Crystal & System & Theory & Remark & Result \\
\hline
atomic N adsorbed on bare TaC(100) & coverage 0.78 per nm² & r2SCAN+rVV10 & - & surface distortion energy 0.91 eV; ΔE$_{int}$ of the deformed adsorbate and slab -6.04 eV; E$_{ads}$,nl (nonlocal dispersion part of the adsorption energy) -0.09 eV; change in zero-point vibrational energy on adsorption 0.11 eV; top harmonic vibrational wavenumber of the adsorbate 1231 cm-1 \\
MeOH adsorbed on fluorinated wurtzite ZnO(0001), with 5.6 bridging F per nm² & undissociated, 0.92 molecules/nm² & r2SCAN+rVV10 & the slab has an unscreened polarization field; a bond of the surface opens & surface distortion energy 0.75 eV; molecular deformation energy on adsorption 0.10 eV; ΔE$_{int}$ of the deformed adsorbate and slab -2.11 eV; E$_{ads}$,nl (nonlocal dispersion part of the adsorption energy) -0.18 eV; change in zero-point vibrational energy on adsorption 0.05 eV; top harmonic vibrational wavenumber of the adsorbate 3112 cm-1 \\
Pt(MeCp)Me3 adsorbed on bare rutile TiO2(110) & undissociated, 0.87 molecules/nm² & r2SCAN+rVV10 & - & surface distortion energy 0.13 eV; molecular deformation energy on adsorption 0.08 eV; ΔE$_{int}$ of the deformed adsorbate and slab -1.38 eV; E$_{ads}$,nl (nonlocal dispersion part of the adsorption energy) -0.62 eV \\
CF$_{2}$ on the α-cristobalite SiO$_{2}$(101) facet with 4.9 OCH$_{3}$ moieties per nm² & undissociated, 0.61 molecules/nm² & r2SCAN+rVV10 & distant slab atoms move, so it may depend on the cell's size; at best metastable, as a reacted form is lower in r2SCAN+rVV10 & surface distortion energy 0.08 eV; molecular deformation energy on adsorption 0.00 eV; ΔE$_{int}$ of the deformed adsorbate and slab -0.33 eV; E$_{ads}$,nl (nonlocal dispersion part of the adsorption energy) -0.18 eV; change in zero-point vibrational energy on adsorption 0.03 eV; top harmonic vibrational wavenumber of the adsorbate 1191 cm-1 \\
O$_{2}$ on TiN(111) capped by 1 ML F in the N lattice sites of the next layer & undissociated, 1.08 molecules/nm² & r2SCAN+rVV10 & an idealized termination; a bond of the surface opens & surface distortion energy 2.65 eV; molecular deformation energy on adsorption 1.32 eV; ΔE$_{int}$ of the deformed adsorbate and slab -6.44 eV; E$_{ads}$,nl (nonlocal dispersion part of the adsorption energy) -0.25 eV; change in zero-point vibrational energy on adsorption 0.07 eV; top harmonic vibrational wavenumber of the adsorbate 925 cm-1 \\
O$_{2}$ adsorbed on hydroxylated MgO(111) having 13.1 bridging OH/nm² & undissociated, 1.09 molecules/nm² & r2SCAN+rVV10 & the gap nearly closes, so it's sensitive to the cell and method & surface distortion energy 0.00 eV; molecular deformation energy on adsorption 0.00 eV; ΔE$_{int}$ of the deformed adsorbate and slab -0.12 eV; E$_{ads}$,nl (nonlocal dispersion part of the adsorption energy) -0.07 eV; change in zero-point vibrational energy on adsorption 0.00 eV; top harmonic vibrational wavenumber of the adsorbate 1503 cm-1 \\
AlMe2(OiPr) adsorbed on a free monolayer of WSe2 & undissociated, 0.66 molecules/nm² & r2SCAN+rVV10 & - & surface distortion energy 0.00 eV; molecular deformation energy on adsorption 0.11 eV; ΔE$_{int}$ of the deformed adsorbate and slab -0.78 eV; E$_{ads}$,nl (nonlocal dispersion part of the adsorption energy) -0.48 eV \\
SiHMe3 adsorbed on bare In0.5Ga0.5As(110) & undissociated, 0.69 molecules/nm² & r2SCAN+rVV10 & the alloy is an ordered stand-in & surface distortion energy 0.03 eV; molecular deformation energy on adsorption 0.05 eV; ΔE$_{int}$ of the deformed adsorbate and slab -0.76 eV; E$_{ads}$,nl (nonlocal dispersion part of the adsorption energy) -0.29 eV \\
N2H4 adsorbed on bare rutile SnO2(110) & coverage 0.78 per nm², intact & r2SCAN+rVV10 & - & surface distortion energy 0.73 eV; molecular deformation energy on adsorption 0.47 eV; ΔE$_{int}$ of the deformed adsorbate and slab -3.74 eV; E$_{ads}$,nl (nonlocal dispersion part of the adsorption energy) -0.31 eV; change in zero-point vibrational energy on adsorption 0.10 eV; top harmonic vibrational wavenumber of the adsorbate 3515 cm-1 \\